Computed values

LAK on r2SCAN geometries gives a Zn atom (bonded to 4 O; 3.96 Å from the defect) at an O vacancy (charge 0; the missing O was bonded to 1 In, 1 Ga and 1 Zn; nearest metals Ga at 1.7 Å, Zn at 1.8 Å, In at 2.4 Å, Zn at 3.2 Å and In at 3.4 Å) in amorphous form of InGaZnO4 (remark: such values missed their lab check; a learned potential made the glass) a zinc-67 quadrupolar coupling C_Q of -22.7 MHz.